Simulation summary

amorphous In-Ga-Zn oxide (In:Ga:Zn = 2:1:2), O atom (bonded to 1 Ga and 3 Zn; 3.44 Å from the defect) at interstitial H (charge -1; as a hydroxyl; nearest metals Zn at 2.4 Å, Zn at 2.5 Å, In at 2.7 Å, In at 2.9 Å and In at 3.0 Å) by HSE06 on r2SCAN geometries (remark: such values missed their lab check; a learned potential made the glass; it may ionize in a larger cell; metals trap two of the electrons, and in HSE06 such forms are almost never as stable as charge +1; includes a lasting rearrangement of the glass; the sign means little, as η is near 1) -> electric quadrupole coupling constant C_Q of the O-17 nucleus 2.98 MHz